| Formula | Space group | System | Theory | Remark | Highest-frequency Γ mode without LO–TO splitting [cm-1] |
|---|---|---|---|---|---|
| TiAg | Pmma | +2.4% biaxial strain in the (010) plane, other dimensions held | PET-OMat-S (machine-learned potential) | without LO-TO splitting | 169 |
| β-molybdenum digermanide | - | under +4.5% shear between [001] and [100] | PET-MAD-S 1.6 (machine-learned potential) | without LO-TO splitting | 255 |